{"formula": "monoclinic C6CaMg3", "sg": "Pm", "xc": "GGA-PBEsol", "static dielectric constant": 11.5}